Simulation summary

Compound, Symmetry, Functional, Result
orthorhombic Cs2RbScBr6, Pmmn, r2SCAN+SOC, valence-band spin splitting 0.00 meV; valence-band linear Rashba/Dresselhaus spin-splitting coefficient 0.00 eV Å; CB spin splitting 0.00 meV; k-linear conduction-band spin-splitting coefficient 0.00 eV Å
rhombohedral NaCa2NpO6, R3, r2SCAN+SOC, valence-band spin splitting 48 meV; valence-band linear Rashba/Dresselhaus spin-splitting coefficient 0.23 eV Å; CB spin splitting 32 meV
monoclinic AlNSBr3, P21/c, r2SCAN+SOC, valence-band spin splitting 0.00 meV; valence-band linear Rashba/Dresselhaus spin-splitting coefficient 0.00 eV Å; CB spin splitting 0.00 meV; k-linear conduction-band spin-splitting coefficient 0.00 eV Å
monoclinic Ba4Bi2O, P21/m, r2SCAN+SOC, valence-band spin splitting 0.00 meV; valence-band linear Rashba/Dresselhaus spin-splitting coefficient 0.00 eV Å; CB spin splitting 0.00 meV; k-linear conduction-band spin-splitting coefficient 0.00 eV Å
monoclinic RbCaCdBr5, C2/c, r2SCAN+SOC, valence-band spin splitting 0.00 meV; valence-band linear Rashba/Dresselhaus spin-splitting coefficient 0.00 eV Å; CB spin splitting 0.00 meV; k-linear conduction-band spin-splitting coefficient 0.00 eV Å
orthorhombic In3(BF4)F2, Cmcm, r2SCAN+SOC, valence-band spin splitting 0.00 meV; valence-band linear Rashba/Dresselhaus spin-splitting coefficient 0.00 eV Å; CB spin splitting 0.00 meV; k-linear conduction-band spin-splitting coefficient 0.00 eV Å
monoclinic C14H10N2, P21/c, r2SCAN+SOC, valence-band spin splitting 0.00 meV; valence-band linear Rashba/Dresselhaus spin-splitting coefficient 0.00 eV Å; CB spin splitting 0.00 meV; k-linear conduction-band spin-splitting coefficient 0.00 eV Å
triclinic YCuSe2, P1, r2SCAN+SOC, valence-band spin splitting 8 meV; valence-band linear Rashba/Dresselhaus spin-splitting coefficient 0.18 eV Å; CB spin splitting 0.00 meV; k-linear conduction-band spin-splitting coefficient 0.09 eV Å